K2MoO3S [C2/m] was studied in r²SCAN, where its calculated band gap equals 3.25 eV. Within HSE06, Sc6WN8 [Fmm2] is found to have a calculated band gap of 1.55 eV. TiO2 [I4/mmm] was studied in r²SCAN, where its calculated band gap equals 2.09 eV. In the lab, TiO2 (phase not stated) shows a band gap of 3.03 eV (300 K). Within HSE06, CsGdO2 [R-3m] is found to have a calculated band gap of 3.95 eV. Within HSE06, Cs2MgCl4 [I4/mmm] is found to have a calculated band gap of 6.35 eV. Within HSE06, Li4Zn2GaSbS8 [C2] is found to have a calculated band gap of 2.42 eV. Within HSE06, K13Ga19S32 [P1] is found to have a calculated band gap of 3.37 eV. Within HSE06, NbMnSi [P-62m] is found to have a calculated band gap of 0.00 eV. Within HSE06, Ba2PbMoO6 [P21/c] is found to have a calculated band gap of 2.13 eV. Within HSE06, CsGaH3 [P-3m1] is found to have a calculated band gap of 3.10 eV. RbInW2O8 [P2/c] was studied in HSE06, where its calculated band gap equals 4.69 eV. CaPbZnGa2GeO8 [Pc] was studied in HSE06, where its calculated band gap equals 4.88 eV. AgGa11O17 [Cmcm] was studied in HSE06, where its calculated band gap equals 3.55 eV. Hg3Tl [Cmcm] was studied in r²SCAN, where its calculated band gap equals 0.00 eV. Within HSE06, Y2HfO5 [Pnma] is found to have a calculated band gap of 5.29 eV. Within GW (G₀W₀@r2SCAN), Ge7Si [P-43m] (start: r²SCAN) is found to have a calculated band gap of 0.89 eV. KNa2Cu2AgP2 [C2/m] was studied in r2SCANh, where its calculated band gap equals 1.19 eV. Within HSE06, Cu2Ga2GeSiS8 [P1] is found to have a calculated band gap of 3.10 eV. Within r2SCAN+rVV10, cryolite-type Na3ScCl6 is found to have a calculated band gap of 4.47 eV. Zn2PtO4 [P4122] was studied in r²SCAN, where its calculated band gap equals 2.19 eV. Within r2SCAN+D4, Ta4SeS [P4/nmm] is found to have a calculated band gap of 0.00 eV. GdPaHf6O16 [P1] was studied in HSE06, where its calculated band gap equals 4.92 eV. Within r²SCAN, Ni2CuAl3 [Cmmm] is found to have a calculated band gap of 0.00 eV. BeGaAlO4 [R-3] was studied in HSE06, where its calculated band gap equals 5.74 eV.